Formula, Case, Functional, Isotropic part of the nitrogen-14 hyperfine tensor [MHz], ¹⁴N dipolar HFCC A_dip (A∥ = A_iso + 2A_dip) [MHz], CQ(¹⁴N) [MHz], Voronoi atomic spin population ρ [electrons]
AlN, "yttrium on the aluminum site complexed with zinc on the aluminum site, charge 0, spin 1/2, about Cs symmetry, nucleus: N with 4 Al at 1.85 to 1.91 Å, 2.85 Å from the atom with the most spin, mean of 2 alike", DD-PBE0 on HSE06 geometries, 0.76, 1.45, -0.33, 0.023